Computed values

anatase TiO2, (112) film at -3% biaxial strain, space group C2/c, the ideal anatase cell's axes a ≤ b, single domain at 0 K and fixed strain; r2SCAN+rVV10 with PBEsol's Born charges and ε∞ (remark: this method missed its lab check); lowest principal static permittivity: 24.5; middle principal static permittivity: 45.4; highest principal static permittivity: 59.1
In-Zn-O in the amorphous phase (In:Zn at. ratio 1:1), O vacancy (charge +1; the missing O was bonded to 3 In; nearest metals In at 2.2 Å, In at 2.2 Å, In at 2.4 Å, Zn at 3.2 Å and Zn at 3.4 Å); r2SCAN meta-GGA (remark: not checked against measurements; a learned potential made the glass; it may ionize in a larger cell; this form is never the stable one in HSE06); standard deviation of the whole ESR pattern from In, Ga and H hyperfine splittings: 156.1 mT; standard deviation of the whole ESR pattern from In, Ga and H hyperfine splittings (without the nucleus that adds most): 101.8 mT; participation ratio of the spin (as a share of a cell of about 160 atoms): 0.094
Cl$_2$ adsorbate on a clean GaN(10-10) substrate, coverage 1.01 per nm², intact; ωB97M-V//r2SCAN+rVV10 (remark: not checked against measurements; at best metastable, as a reacted form is lower in r2SCAN+rVV10); adsorption energy (negative if bound): -0.34 eV
single-silanol-terminated (101) surface of α-cristobalite SiO$_2$ with a hydroxyl density of 4.9 nm⁻², etch step (*NH)(*O)2SiF + HF(g) + NH3(g) → (*NH)(*O)SiF2 + *OH + NH3(g) (HF breaking the Si-O back bond, with NH3 as the proton's relay; NH in place of one of the site's O neighbours), 1.63 nm² cell; transition-state theory on HSE06-D3(BJ)//r2SCAN+rVV10 with a ωB97M-V cluster correction (remark: r2SCAN+rVV10 missed its lab check on barriers; a barrierless path may exist; a lower adsorbed state, with the proton already passed, may exist; the products lie above the transition state; the saddle may be that of another motion); log10 of the rate constant of crossing the barrier in s⁻¹ (from the adsorbed state, 25 °C): -5.9; log10 of the rate constant of crossing the barrier in s⁻¹ (from the adsorbed state, 250 °C): 2.0; log10 of the rate constant of crossing the barrier in s⁻¹ (from the adsorbed state, 600 °C): 6.2
wurtzite GaN with Li on 16.7% of the cation sites and Nb on 16.7% of the cation sites, stress-free, one quasi-random Ga32Li8Nb8N48 cell; r2SCAN meta-GGA (remark: the same calculation in r2SCAN+rVV10 missed its lab check; the gap is narrow, which makes responses unsure); optical permittivity perpendicular to c: 6.69; optical permittivity along c: 7.18
zinc-blende SiGe (space group F-43m), interstitial H next to interstitial O, an ordered alloy, charge -1, atom: Si with 1 H at 1.59 Å, 1 O at 1.64 Å and 3 Ge at 2.36 to 2.58 Å, 1.6 Å from the defect; PBEsol ΔSCF on r2SCAN geometries (remark: such values missed their lab check; one k-point can split like atoms by about 0.3 eV; the frozen core may make Si's shifts 10 to 20% too large; it gave Si-H's shift the wrong sign); core-level Si 2p binding-energy shift (relative to the perfect crystal): -0.22 eV
one Cu interstitial in phosphorus-doped silica glass with one P per eight Si, charge +1, Fermi level at mid-gap, mean over cells' lowest sites; DD-PBE0 on r2SCAN geometries (remark: not checked against measurements; the glass is a bond-switching model); solution energy (against a free Cu atom): -2.60 eV
low-density amorphous InGaZnO$_4$ (5.24 g/cm³), O atom (neighbours Zn at 1.90 Å (which has 3 O), Ga at 1.96 Å (5 O), In at 2.23 Å (5 O), In at 2.49 Å (5 O); 3.26 Å from the defect) at an O vacancy (charge +2; the missing O was bonded to 1 Ga and 2 Zn; nearest metals Zn at 2.1 Å, Zn at 3.1 Å, Zn at 3.3 Å, Zn at 3.4 Å and In at 3.4 Å); LAK on r2SCAN geometries (remark: such values missed their lab check; a learned potential made the glass; includes a lasting rearrangement of the glass); quadrupole coupling C_Q of ¹⁷O: 1.81 MHz; field-gradient asymmetry η: 0.41
Si(110) surface with each topmost Si atom bonded to one H atom, etch step (*Si)(*SiH)2SiH + H2O(g) → (*Si)(*SiH)SiH(OH) + *SiH2 (H2O breaking the Si-Si chain bond), 1.25 nm² cell; RPBE//r2SCAN+rVV10 (remark: not checked against measurements); adsorption energy before reaction (negative if bound): 0.05 eV; reaction energy (from the separated reactants to the product): 0.80 eV
CHC(a) → CH(a) + C(a) on Mo(110) precovered with 6.2 × 10¹⁴ O atoms/cm², 1.12 nm² cell; harmonic transition-state theory on RPBE//rev-vdW-DF2 (remark: the layer rearranges into a higher form than its reference, and a lower one may exist); log10 of the backward rate constant in s⁻¹ (300 °C, per site at unit coverages): -0.9
the gas-phase dissociation Sn(OH)(dmamp) → Sn(dmamp) + OH, dmamp: 1-dimethylamino-2-methyl-2-propoxo; ωB97M-V//ωB97X-D3(BJ) (remark: not checked against measurements); bond dissociation energy at 0 K: 4.20 eV
Ta at the Σ5 (310)[001] symmetric tilt grain boundary in fcc Rh, 1.09 solute atoms per nm²; RPBE (remark: the same calculation in r2SCAN missed its lab check); segregation energy from its most stable site in bulk Rh (negative if bound) (most stable site): -0.20 eV